First-principles data

With r2SCAN, we obtain for interstitial fluorine in low-density amorphous InGaZnO<sub>4</sub> (5.53 g/cm³) (charge state -1, fluoride ion, bond lengths F–Zn 2.00 Å and F–In 2.06 Å) (remark: a learned potential made the glass) a highest harmonic wavenumber of the defect's atoms, with the host held of 412 cm-1 and a Bader charge of that F of -0.76 e.